Calculated properties

rutile SnO2 (P42/mnm), Au on Sn's site, charge 0, spin 1/2, about C2h symmetry, nucleus: Sn with 6 O at 2.02 to 2.07 Å, 3.75 Å from the atom with the most spin, mean of 2 alike
functional: r2SCAN on HSE06 geometries
remark: the isotropic part lacks core polarization
isotropic ¹¹⁹Sn hyperfine coupling constant A_iso: -13.7 MHz
¹¹⁹Sn dipolar hyperfine coupling T (A∥ = a_iso + 2T): -5.62 MHz